First-principles data

transition-state theory on r2SCAN+rVV10 predicts that a lone iridium adatom at a B step on Ir(111) whose edge has tungsten in every second site (remark: this method missed its lab check on barriers; the added element's arrangement is assumed) has a rate per path of hopping along the step's foot (25 °C) of 1.3e-09 s⁻¹, a rate per path of hopping along the step's foot (100 °C) of 2.4e-05 s⁻¹, a rate per path of hopping along the step's foot (250 °C) of 1.7 s⁻¹ and a rate per path of hopping along the step's foot (400 °C) of 830 s⁻¹.
transition-state theory on RPBE with PBEsol's prefactor predicts that a lone rhodium adatom at a B step on Rh(111) whose edge has indium in every second site (remark: the same calculation in r2SCAN+rVV10 missed its lab check on barriers; the adatom is metastable, as it's lower once it enters or rearranges the surface; the added element's arrangement is assumed) has a rate per path of hopping along the step's foot (25 °C) of 62 s⁻¹, a rate per path of hopping along the step's foot (100 °C) of 8200 s⁻¹, a rate per path of hopping along the step's foot (250 °C) of 2.1e+06 s⁻¹ and a rate per path of hopping along the step's foot (400 °C) of 4.7e+07 s⁻¹.
transition-state theory on PBEsol with r2SCAN+rVV10's prefactor gives a lone copper adatom at a B step on Cu(111) whose edge has indium in every second site (remark: the same calculation in r2SCAN+rVV10 missed its lab check on barriers; the adatom is metastable, as it's lower once it enters or rearranges the surface; the added element's arrangement is assumed) a rate per path of hopping along the step's foot (25 °C) of 850000 s⁻¹, a rate per path of hopping along the step's foot (100 °C) of 1.7e+07 s⁻¹, a rate per path of hopping along the step's foot (250 °C) of 5.4e+08 s⁻¹ and a rate per path of hopping along the step's foot (400 °C) of 3.7e+09 s⁻¹.
transition-state theory on r2SCAN+rVV10 with PBEsol's prefactor gives Ru adatom on Ru(0001) at a B step with a triangular microfacet and Si at every third edge site (remark: this method missed its lab check on barriers; functionals disagree on its spin; the slab's magnetism may be an artefact; the added element's arrangement is assumed) a rate per path of hopping along the step's foot (25 °C) of 1.9 s⁻¹, a rate per path of hopping along the step's foot (100 °C) of 480 s⁻¹, a rate per path of hopping along the step's foot (250 °C) of 260000 s⁻¹ and a rate per path of hopping along the step's foot (400 °C) of 8.4e+06 s⁻¹.
transition-state theory on RPBE with r2SCAN+rVV10's prefactor predicts that a single Ni adatom at a densely packed step edge of Mo(110) (remark: the same calculation in r2SCAN+rVV10 missed its lab check on barriers) has a rate per path of hopping along the step's foot (25 °C) of 150000 s⁻¹, a rate per path of hopping along the step's foot (100 °C) of 4.5e+06 s⁻¹, a rate per path of hopping along the step's foot (250 °C) of 2.3e+08 s⁻¹ and a rate per path of hopping along the step's foot (400 °C) of 2e+09 s⁻¹.